First-principles data

With PBEsol, we obtain for the Σ5 (310)[001] symmetric tilt grain boundary in bcc Mo (0 K tensile test along the boundary normal without Poisson contraction, 26-site bicrystal, smallest width 3.2 Å, boundary separation 13 Å, cutoff energy 450 eV, strain referenced to the pristine bicrystal length, tensile positive) (remark: not fully relaxed) a normal stress under 15% tensile strain of 18.9 GPa. Calculations on fcc Cu Σ5(310)[001] STGB (Te on a host site at the boundary) (areal density of 1 Te per 0.20 nm² of interface, extension normal to the interface at 0 K, in-plane cell vectors frozen, 40-site bicrystal, minimum width 3.6 Å, interfaces 12 Å apart, strain relative to the Te-free bicrystal length, tensile stress positive) with PBEsol (remark: not fully relaxed) yield a normal stress under 18% tensile strain of 8.2 GPa.